{"compound": "(100)-oriented Zn2NBr surface", "space_group": "#33", "system": "6.2 Å film", "method": "HSE06", "electron affinity (EA) [eV]": 3.00}
{"compound": "(010)-oriented SrCaHgP2 surface", "space_group": "#36", "system": "8.3 Å film", "method": "vdW-DF3-opt1", "electron affinity (EA) [eV]": 2.38}
{"compound": "GeSiO4", "space_group": "P-421m", "system": "(001) surface, 16.8 Å film", "method": "PBEsol", "electron affinity (EA) [eV]": 5.33}
{"compound": "AsP", "system": "atomically thin sheet", "method": "r²SCAN", "electron affinity (EA) [eV]": 3.96}
{"compound": "(010)-oriented CsNa2F3 surface", "space_group": "#71", "system": "11.4 Å film", "method": "r2SCAN+SOC", "electron affinity (EA) [eV]": 0.55}
{"compound": "K2NiO2", "space_group": "I4/mmm", "system": "(110) surface, 5.5 Å film", "method": "r2SCAN+rVV10", "electron affinity (EA) [eV]": 2.32}
{"compound": "(100)-oriented ZnP2 surface", "space_group": "#33", "system": "4.6 Å film", "method": "r2SCAN+D3(BJ)", "electron affinity (EA) [eV]": 3.39}
{"compound": "BiSe2", "space_group": "C2/m", "system": "sheet, 2 layers", "method": "TASK", "electron affinity (EA) [eV]": 3.19}